First-principles data

CrCoRuAl (F-43m) | r²SCAN | energy offset ΔE to the next same-spin valence band 0.06 eV
triclinic Cr2Fe3O24P6V (P1) | r²SCAN+U | energy offset ΔE to the next same-spin valence band 0.21 eV | energy separation between the spin-up and spin-down valence-band maxima 1.63 eV
monoclinic F6KPuRb2 (P21/c) | r²SCAN | energy offset ΔE to the next same-spin valence band 0.00 eV
triclinic GeInNi2O6 (P1) | r²SCAN+U | energy offset ΔE to the next same-spin valence band 0.27 eV
monoclinic Li3Mg2O6W (C2/m) | r²SCAN+U | energy offset ΔE to the next same-spin valence band 2.21 eV
orthorhombic Ca2CuS5U (Cmc21) | r²SCAN | energy offset ΔE to the next same-spin valence band 0.00 eV
monoclinic Cu2F2Na2O7P2 (C2/c) | r²SCAN | energy offset ΔE to the next same-spin valence band 0.03 eV
monoclinic Cl2Se2U (C2/m) | r²SCAN+rVV10 | energy offset ΔE to the next same-spin valence band 0.00 eV
Tl3Ce3NpSe8 (R-3m) | r²SCAN+rVV10 | energy offset ΔE to the next same-spin valence band 0.00 eV | energy separation between the spin-up and spin-down valence-band maxima 0.69 eV
Rb2PaUS6 (Fm-3m) | r²SCAN+rVV10 | energy offset ΔE to the next same-spin valence band 0.00 eV
triclinic Cr2Li5O10V3 (P-1) | r²SCAN+U | energy offset ΔE to the next same-spin valence band 0.00 eV
orthorhombic F8Na2NiRh (Cmmm) | r²SCAN+U | energy offset ΔE to the next same-spin valence band 0.06 eV